Computed values

| Compound | Space group | Case | Functional | Remark | Result |
|---|---|---|---|---|---|
| tetragonal CHN | I4mm | at 2 GPa | r2SCAN+D3(BJ) | doubtful | directional harmonic mean hole mass ⟨1/mh*⟩⁻¹ 2.113 m₀ |
| Ti2TaS6 | C2/m, #12 | - | rVV10 | - | electronic DOS in a window of about ±0.2 eV centered on the Fermi energy 0.435 states/eV per atom |
| C4H9PO4Se | Pc, #7 | - | r2SCAN+rVV10 | - | ΔEf -0.48 eV/atom |
| KO | Cmce, #64 | +1.5% [100] uniaxial strain | HSE06 | - | calculated lowest direct bandgap 4.092 eV; directional harmonic mean hole mass ⟨1/mh*⟩⁻¹ 4.035 m₀; E_strained − E_unstrained 0.641 meV/atom; tension-positive uniaxial stress 0.834 GPa |
| MgHg3S4 | R3m, #160 | -1% [1-100] uniaxial strain | MACE-MPA-0 (machine-learned potential) | - | E_strained − E_unstrained 0.359 meV/atom; tension-positive uniaxial stress -0.434 GPa |
| SnLaCuAsP | Cm, #8 | - | PET-OMAD-S (machine-learned potential) | - | ΔEf -0.50 eV/atom |
| Zr2CrAu | P4/mmm, #123 | - | r2SCAN | - | electronic DOS in a window of about ±0.2 eV centered on the Fermi energy 0.846 states/eV per atom; Fermi-surface average of vF 3.493 10⁵ m/s |
| Hf3Ni4Ge4 | Immm | - | vdW-DF3-opt1 | - | electronic DOS in a window of about ±0.4 eV centered on the Fermi energy 0.399 states/eV per atom |